Calculated properties

| Compound | Method | Remark | Result |
|---|---|---|---|
| Sb in Cu at 230 °C | PBEsol | - | impurity–vacancy binding energy 0.471 eV; relaxation volume of the solute 10.9 Å3 |
| Nb impurity in Cu at 535 °C and −0.3 GPa | PBEsol | positive pressure is hydrostatic tension | impurity–vacancy binding energy 0.0869 eV; relaxation volume of the solute 7.94 Å3; hopping attempt frequency 4.64 THz |